Calculated properties

We ran r²SCAN on HSE06 geometries on Sn-site Cr in cassiterite (SnO2) (charge 0, spin 1, about D2h symmetry, nucleus: Sn with 6 O at 2.06 to 2.08 Å, 3.69 Å from the atom with the most spin, mean of 4 alike) and found that its spin density integrated over the atom's Voronoi cell is 0.002 electrons.